Simulation summary

r²SCAN run on near-interfacial V_O defect with one N atom added, a-SiO₂ on a-InGaZnO₄, z = 3.1 Å into amorphous InGaZnO₄, with z = 0 at interface 2 (remark: one site in one model; a metastable level in HSE06; the glass itself may hold the carrier; the passivant doesn't stay bonded at the defect; the defect moves or rebonds away from this site; includes a wider rearrangement of the stack; an unsure charge correction; its depth differs with its charge; the same calculation in HSE06 missed its lab check) finished: transition level above valence band of amorphous InGaZnO4 (+5/+4) = 1.41 eV
TASK run on Ti_Al with added H near the a-Al₂O₃/a-InGaZnO₄ interface, z = 1.3 Å into amorphous Al₂O₃, with z = 0 at interface 1 (remark: one site in one model; one charge is only metastable; the passivant doesn't stay bonded at the defect; its depth differs with its charge; the same calculation in HSE06 missed its lab check) finished: transition level above valence band of amorphous InGaZnO4 (+1/0) = 2.94 eV